First-principles data

compound; symmetry; method; result
Ca₅Sr₂Rb₂; P3̄m1, trigonal; r2SCAN+rVV10; "largest atomic magnetic moment 0.07 Bohr magnetons; magnetisation μ_0M 0.00 T; magnitude of the spin polarisation of the Fermi-level density of states 0.00 %; E(lowest non-FM order) − E(FM) -8 meV per magnetic atom"
Hf₄Lu₂BaS₁₂; P1̄, triclinic; r2SCAN+rVV10; V/N 25.1 Å³ per atom